First-principles data

Q: What does PW6B95-D3(BJ)//ωB97X-D3(BJ) give for the gas-phase protolysis Pt(CH3)2CpCl + HCl → Pt(CH3)CpCl2 + CH4 (remark: the same calculation in ωB97M-V missed its lab check on activation energies)?
A: The relative enthalpy ΔH of the singlet TS in step 2 of 2 at 298 K (separated reactants as zero) is 123.9 kJ/mol.

Q: What does r2SCAN-D4//ωB97X-D3(BJ) give for the homogeneous gas reaction in which HfCl4 and In(CH3)3 swap ligands to yield Hf(CH3)Cl3 and In(CH3)2Cl (remark: not checked against measurements)?
A: The relative enthalpy ΔH of the singlet TS in step 2 of 2 at 298 K (separated reactants as zero) is -23.0 kJ/mol.

Q: What does r2SCAN-D4//ωB97X-D3(BJ) give for the gas-phase ligand exchange Ru(acac)2(CO)2 + AlCl3 → Ru(acac)Cl(CO)2 + Al(acac)Cl2 (acac: acetylacetonate) (remark: not checked against measurements)?
A: The relative enthalpy ΔH of the singlet TS in step 2 of 2 at 298 K (separated reactants as zero) is -120.9 kJ/mol.

Task: estimate the ωB97M-V//ωB97X-D3(BJ) result for the gas-phase ligand exchange MoO2(acac)2 + AlCl3 → MoO2(acac)Cl + Al(acac)Cl2 (acac: acetylacetonate) (remark: not checked against measurements; part of the path wasn't followed, so the barrier may be higher).
Answer: enthalpy barrier at 298 K for the singlet channel relative to the free reactants -92.5 kJ/mol